We ran HSE06 + one-dimensional multiphonon theory on the divacancy (v_Si–v_Si) in diamond cubic Si (space group Fd-3m) (N↑ − N↓ equivalent to 0 μB at q = 0 and 1 μB at q = -1) (remark: may be a broken-symmetry spin state; the spin is unsure; from an extrapolated curve; such values missed their lab check badly, and real capture can be far faster) and found that its direct multiphonon capture cross-section at 300 K (electron capture at charge 0) is 9.2e-16 cm², its direct multiphonon capture cross-section at 150 K (electron capture at charge 0) is 3.2e-16 cm², its direct multiphonon capture cross-section at 450 K (electron capture at charge 0) is 1.4e-15 cm², its direct multiphonon capture coefficient at 300 K (electron capture at charge 0) is 1.9e-08 cm³/s and its activation energy of the capture cross-section near 300 K (electron capture at charge 0) is 0.03 eV.
When an O atom (neighbours In at 2.11 Å (which has 5 O), In at 2.26 Å (5 O), In at 2.26 Å (5 O), In at 2.62 Å (6 O); 2.75 Å from the defect) at an O vacancy (charge 0; the missing O was bonded to 3 In; nearest metals In at 1.5 Å, In at 2.0 Å, In at 2.3 Å, In at 3.4 Å and In at 3.6 Å) in In2O3 in the amorphous phase is calculated with r²SCAN (remark: not checked against measurements; a learned potential made the glass; it may ionize in a larger cell; with the core hole its sign may differ), the initial-state O 1s binding-energy shift (relative to its element's mean in the defect-free film) is 0.29 eV and the initial-state O 1s binding-energy shift (relative to the same atom without the defect) is 0.24 eV.
When the reaction N2H4(g) → N2H3* + H* (dissociative adsorption; N2H3 goes to the Al rest atom and H to the Al adatom) at an adatom and the nearest rest atom (bare Al and bare Al) on clean AlN(0001)-2×2 with Al adatoms (1.00 nm² cell) is calculated with r²SCAN+rVV10, the N-Al distance at the transition state (a bond that the reaction forms) is 1.88 Å, the H-Al distance at the transition state (a bond that the reaction forms) is 1.95 Å, the N-H distance at the transition state (a bond that the reaction breaks) is 1.55 Å and the lower bound on the transition state's imaginary frequency is 1051 cm-1.
When Er on Sn's site in rutile SnO2 (space group P42/mnm) (charge -1, no free-carrier scattering, 1e20 defects/cm³, averaged over directions) is calculated with PBEsol (partly with r²SCAN force constants) + T-matrix and Boltzmann transport (remark: the same calculation in r2SCAN missed its lab check on dopants that give free carriers; the defect's scattering is probably a little low), the lattice thermal conductivity at 200 K is 44.4 W/(m K), the lattice thermal conductivity at 400 K is 22.3 W/(m K) and the lattice thermal conductivity at 600 K is 14.8 W/(m K).
When a freestanding (010)-oriented monoclinic HfO2 (P21/c) thin film with a thickness of 6 cation layers (p(1×2) cell, clean slab) is calculated with r²SCAN on r²SCAN+rVV10 geometries (remark: not checked against measurements), the surface energy (mean of both faces) is 1.56 J/m², the energy relative to the bulk monoclinic (P21/c) phase is 428.5 meV per cation and the magnitude of the difference between its faces' vacuum levels is 0.00 eV.
We ran HSE06 on r²SCAN+rVV10 geometries on a freestanding (011)-oriented monoclinic Hf0.5Zr0.5O2 (P21/c) thin film with a thickness of 8 cation layers (bare, with alternating planes of hafnium and zirconium) (remark: not checked against measurements) and found that its surface energy (mean of both faces) is 1.54 J/m², its energy relative to the bulk monoclinic (P21/c) phase is 453.0 meV per cation and its magnitude of the difference between its faces' vacuum levels is 0.02 eV.
When the substitution equilibrium [Ge(OH)6]²⁻ + C4H6O6 ⇄ [Ge(C4H3O6)(OH)3]²⁻ + 3 H2O in aqueous medium (ligand, in any protonation state: L-tartrate) is calculated with ωB97M-V/SMD//B3LYP-D4 with no outer waters (remark: not checked against measurements, and ωB97M-V/SMD's mean absolute error on binding constants is 8.1 log units), the log10 of the equilibrium constant at 25 °C is 28.7 and the standard Gibbs energy of reaction at 25 °C is -163.8 kJ/mol.
When the reaction N-H* + Ru(EtCp)2 → N-Ru(EtCp)* + EtCpH (Ru(EtCp)2 = bis(ethylcyclopentadienyl)ruthenium) at a full inhibitor layer of HCOOH (bound by HCOOH + NH2* → CHO2* + NH3; 4.3 per nm²) on amorphous Si3N4 with 4.3 NH2 and 4.3 NH per nm² (1.16 nm² cell, gas at 10 Pa) is calculated with transition-state theory on r²SCAN+rVV10 (remark: not checked against measurements; its edge-sharing tetrahedra may be unusually reactive; one patch of a glass that a learned potential made; the slab has a lower form; with estimated vibrations), the log10 of the net rate per site in s⁻¹, ignoring competing reactions (150 °C) is -23.4, the log10 of the net rate per site in s⁻¹, ignoring competing reactions (250 °C) is -19.1 and the log10 of the net rate per site in s⁻¹, ignoring competing reactions (350 °C) is -16.2.
We ran r²SCAN+rVV10//rev-vdW-DF2 on the reaction Al(N(CH3)2)(acac)* → Al(acac)* + N(CH3)2* on Al/Sc-terminated Al3Sc(111) (acac: acetylacetonate) (remark: the same calculation in rev-vdW-DF2 missed its lab check) and found that its activation barrier from the adsorbed reactant is 1.08 eV.
When a near-interfacial Si DB (three back bonds to C) with added O in a stack of SiO2 on {0001}-oriented 4H-SiC (d = 0.8 Å into 4H-SiC, interface 1: SiO2/Si-face 4H-SiC(0001)) is calculated with r²SCAN (remark: one site in one model; a metastable level in HSE06; a lower structure may be missing; the passivant also bonds to other atoms; the defect moves or rebonds away from this site; the same calculation in HSE06 missed its lab check), the transition level above valence band of 4H-SiC (+1/0) is 0.18 eV.
We ran LDA on r²SCAN+rVV10 geometries on a P4mm BaTiO3(001) ferroelectric capacitor with SrO-terminated SrVO3(001) top and bottom electrodes in short circuit (ferroelectric thickness 17 cation layers, TiO2 terminal planes, cubic perovskite SrVO3 contacts strained to match the film, ideally abrupt interfaces, one domain) (remark: the same calculation in r2SCAN+rVV10 missed its lab check; sensitive to spin; carriers spilled into the film in r2SCAN+rVV10, so barriers and fields reflect a pinned band edge, not the interface; includes any change in the interface's bonding) and found that its change in the electron barrier on polarization switching (pointing away from the electrode minus toward it) is 0.52 eV.
When the gas-phase reaction SiF3N(CH3)2 → SiF3N(CH2)(CH3) + H is calculated with PBE0-D3(BJ) (remark: not checked against measurements), the reaction enthalpy at 298 K is 378.3 kJ/mol and the reaction entropy at 298 K and 1 bar is 130 J/(mol K).
When the reaction AsH3(g) + CH3* → AsH2* + CH4(g) (exchange with a surface group; the molecule's H atom bonds to the surface group's C atom, and the rest of the molecule stays on the surface) at a surface Ga atom on otherwise clean GaAs(110) (a neighbouring As bears H, 1.35 nm² cell) is calculated with RPBE//r²SCAN+rVV10 (remark: not checked against measurements), the adsorption energy before reaction (negative if bound) is -0.06 eV, the reaction energy (from the separated reactants to the separated products) is -0.53 eV, the reaction energy (from the separated reactants to the adsorbed products, before desorption) is -0.38 eV and the desorption energy of the gaseous product is -0.15 eV.
We ran rev-vdW-DF2//r²SCAN+rVV10 on a full inhibitor layer of thiophene (bound by thiophene → C4H3S* + ½ H2) on bare Cu(111) slab (1.48 nm² periodic slab, molecular surface concentration 4.7 nm⁻²) (remark: r2SCAN+rVV10 missed its lab check on layers' densities and losses; the full layer is unfavourable at 200 °C and 100 Pa) and found that its mean reaction energy per molecule is 0.02 eV and its reaction energy of putting back the most weakly held molecule is 0.15 eV.
We ran rev-vdW-DF2//r²SCAN+rVV10 on the etch step *AlI + *I → AlI2(g) (the Al is an adatom, and takes I from the terrace) on Al(111) with 3.6 I per nm² on its terrace (1.10 nm² cell) (remark: not checked against measurements; other bonds change too; the open-shell product is less sure) and found that its desorption energy of the gaseous product is 2.46 eV.
We ran r²SCAN ΔSCF on r²SCAN+rVV10 geometries on a C atom (in C9H24HfN3; bonded to 3 H and C; one of 3 alike) of the adsorbed product of the step Hf(NEtMe)4 → Hf(NEtMe)3* + NEtMe* on bare w-ZnO(10-10) (coverage 0.75 × 10¹⁴ cm⁻²) (remark: not checked against measurements; the product may have lower forms) and found that its core-level C 1s binding-energy shift (relative to C bonded to 3 H and C in gaseous Hf(NEtMe)4) is -0.02 eV, its initial-state part of the C 1s shift (relative to C bonded to 3 H and C in gaseous Hf(NEtMe)4) is 0.98 eV and its final-state (screening) part of the C 1s shift (relative to C bonded to 3 H and C in gaseous Hf(NEtMe)4) is -1.00 eV.
When a substrate-free ZrO2 film 8 cation layers thick, cut parallel to the (101) plane of the tetragonal P42/nmc crystal (bare slab, lateral cell dimensions optimized, areas based on the original cut, indices in the 3.6 × 3.6 × 5.2 Å basis) is calculated with r²SCAN+rVV10 (remark: not checked against measurements), the mean bond length in cation layer 1 (counted from the surface, mean of both faces) is 2.167 Å, the mean bond length in cation layer 2 (counted from the surface, mean of both faces) is 2.161 Å, the mean bond length in cation layer 3 (counted from the surface, mean of both faces) is 2.155 Å and the mean bond length in cation layer 4 (counted from the surface, mean of both faces) is 2.152 Å.
When the gas-phase reaction Ga(OEt)3 → Ga(OEt)2 + OEt is calculated with a collision-limit estimate on r²SCAN-D4//PBE0-D3(BJ) (remark: not checked against measurements), the log10 of an upper bound on the high-pressure rate constant in s⁻¹ (200 °C) is -16.5, the log10 of an upper bound on the high-pressure rate constant in s⁻¹ (300 °C) is -10.0 and the log10 of an upper bound on the high-pressure rate constant in s⁻¹ (400 °C) is -5.4.
When CaSi (calcium silicide) (space group Cmcm) (exactly stoichiometric) is calculated with r²SCAN + transition-state theory with r²SCAN vibrations (remark: this method missed its lab check on diffusion in compounds; a lower path may exist; uses lower magnetic states in which it wasn't relaxed), the Arrhenius activation energy at 300 °C of the net-transport (not tracer) diffusivity of Si (along b) is 3.32 eV, the log10 of the net-transport (not tracer) diffusivity of Si in cm²/s at 100 °C (along b) is -43.9, the log10 of the net-transport (not tracer) diffusivity of Si in cm²/s at 300 °C (along b) is -28.2, the log10 of the net-transport (not tracer) diffusivity of Si in cm²/s at 400 °C (along b) is -23.8, the prefactor of the net-transport (not tracer) diffusivity of Si (along b) is 10 cm²/s and the activation volume of the net-transport (not tracer) diffusivity of Si (along b) is -0.04 atomic volumes.
We ran HSE06 on r²SCAN geometries on a Zn atom (neighbours O at 1.94, 1.95 and 2.01 Å; nearest metal Zn at 2.97 Å; 1.95 Å from the defect) at an O vacancy (charge +1; the missing O was bonded to 1 Ga and 2 Zn; nearest metals Ga at 1.8 Å, Zn at 2.0 Å, Zn at 2.7 Å, Zn at 2.8 Å and Zn at 2.8 Å) in amorphous Ga-Zn mixed oxide with a molar Ga-to-Zn ratio of 1:5 (remark: not checked against measurements; a learned potential made the glass; the isotropic part lacks core polarization; this form is never the stable one in HSE06) and found that its isotropic ⁶⁷Zn hyperfine coupling is 65.6 MHz, its principal ⁶⁷Zn hyperfine value (smallest in size) is 58.5 MHz, its principal ⁶⁷Zn hyperfine value (middle in size) is 61.1 MHz and its principal ⁶⁷Zn hyperfine value (largest in size) is 77.2 MHz.
We ran r²SCAN+rVV10 on the band of the antisymmetric C-H stretch of CH2 bonded to two C (one mode per cell) at the reacting site after the step O-H* + Ru(EtCp)(dmpd) → O-Ru(EtCp)* + Hdmpd (dmpd = 2,4-dimethylpentadienyl) on SiO2(101) (α-cristobalite, 4.9 single silanols/nm²) (1.6 nm² surface cell) (remark: such values missed their lab check in r2SCAN+rVV10; the product may have lower forms) and found that its harmonic wavenumber is 3028 cm-1, its anharmonic wavenumber (Morse estimate) is 2895 cm-1 and its harmonic wavenumber with D in place of H is 2240 cm-1.
We ran ωB97M-V//ωB97X-D3(BJ) on the NSi2H6⁻ + AlCl2 fragmentation channel of gas-phase AlCl2(NSi2H6)⁻ (remark: not checked against measurements) and found that its dissociation energy at 0 K is 2.95 eV.
We ran r²SCAN+rVV10 on ClF3 adsorbed on amorphous Al2O3 with 7.2 F per nm² (undissociated, 0.90 molecules/nm²) (remark: not checked against measurements; partly dissociated, with a bond stretched by over 18%; one small patch, and a learned potential made the glass; the surface is metastable, as it has a lower form; a bond of the surface opens) and found that its adsorption energy (negative if bound) is -1.50 eV.
When the 180° DW on (11-20) in wurtzite-type CdS (armchair inversion domain wall, biaxial strain of +3% normal to the polar axis) is calculated with r²SCAN+rVV10 (remark: this method missed its lab check), the expansion across the wall is 10 pm.